First-principles data

crystal; case; functional; remark; result
wet-etch step in which HF in water breaks the Si-O bond of the SiO2 cluster model Si(OH)2F-OSi(OH)3; no extra explicit H2O, [etchant] = 1 M, associative mechanism; ωB97M-V/SMD//B3LYP-D4; this method missed its lab check; "overall free-energy barrier ΔG‡ (25 °C, largest climb from the reactants or any earlier minimum) 95.1 kJ/mol; per-bond log10 TST rate (rate in s⁻¹) for 1 M etchant at T = 25 °C -3.9; log_10 of the per-bond second-order Eyring rate constant (M⁻¹ s⁻¹) at 25 °C in the dilute limit -3.9"
wet-etch hydrolysis of the Si-O bond of Si(CH2CH2CF3)(OH)2-OSiH3 by water with H3PO4 as helper (cluster stand-in for a low-k film or silane monolayer); with 3 extra explicit water molecules and 1 M etchant, via an associative route other than the lowest route identified; ωB97M-V/SMD//B3LYP-D4; this method missed its lab check; overall free-energy barrier ΔG‡ (25 °C, largest climb from the reactants or any earlier minimum) 103.7 kJ/mol